{"formula": "rhombohedral Co₂Ni₄Cu", "sg": "R3̄m, rhombohedral", "xc": "r2SCAN meta-GGA", "mean formation energy of a set of vacancies [eV]": 1.55}
{"formula": "monoclinic Be₂Si₂As₃P", "sg": "C2, monoclinic", "xc": "HSE06 hybrid DFT", "calculated lowest direct bandgap [eV]": 1.65, "bandgap calculated with spin–orbit coupling (SOC) [eV]": 1.51}
{"formula": "trigonal Sc₆O(112̄1)", "sg": "P3̄1m, trigonal", "xc": "DFT (PBEsol)", "surface energy per unit area [J/m^2]": 1.33}
{"formula": "tetragonal AgZn₂BO₄(102)", "sg": "I4̄, tetragonal", "xc": "r2SCAN meta-GGA", "surface energy per unit area [J/m^2]": 0.67}
{"formula": "Ba₅V₃O₁₂F apatite", "xc": "HSE06 hybrid DFT", "calculated bandgap [eV]": 5.69}
{"formula": "Mg8Ga15AlSi8As32", "sg": "I-4", "case": "(102) surface", "xc": "r2SCAN meta-GGA", "surface energy per unit area [J/m^2]": 0.73}
{"formula": "orthorhombic Ba₂SiO₄", "xc": "G₀W₀@r2SCAN", "calculated smallest vertical QP gap minus fundamental QP gap (G₀W₀ without e–h interaction) [eV]": 0.00}
{"formula": "NdNiAl", "sg": "P-62m", "case": "neutral Ni vacancy", "xc": "r2SCAN meta-GGA", "remark": "4f moments left out", "vacancy-induced Δμ_tot [μ_B]": 0.00}